compound  functional  remark  WF [eV]
W(110) with 25% of its top-layer atoms replaced by Ni  RPBE  the added element's arrangement is assumed  4.49